DFT results

Task: estimate the PBEsol on r2SCAN+rVV10 geometries result for the Ruddlesden-Popper phase Ca4Zr3O10 ((001) film at +2% biaxial strain, space group Pc, the ideal Ruddlesden-Popper cell's axes a ≤ b) (remark: not checked against measurements; the Ruddlesden-Popper cell can't hold tilts that may lower it).
Answer: mean Born effective charge of Ca along a 2.39 e, mean Born effective charge of Ca along b 2.39 e, mean Born effective charge of Ca along c 2.48 e, mean Born effective charge of Zr along a 5.66 e, mean Born effective charge of Zr along b 5.66 e and mean Born effective charge of Zr along c 5.32 e